Calculated properties

r2SCAN run on Zr₂Ir₂SiGe (Pmn2₁, #31) finished: density = 11.26 g/cm^3, average distance from each atom to its closest neighbor = 2.578 Å, cell length a = 4.000 Å, lattice parameter b = 6.596 Å, length of lattice vector c = 7.465 Å, average nearest-neighbor distance around Ge (CN = 9) = 2.694 Å
PET-OMat-S (machine-learned potential) run on PdNi₃ (R3̄m, #166) finished: C44 = 71.56 GPa, Poisson's ratio ν_H in the Hill approximation = 0.315, longitudinal sound velocity v_l (polycrystalline) = 5.529 km/s, aggregate shear-wave velocity V_S = 2.871 km/s, θ_D^el = 416.9 K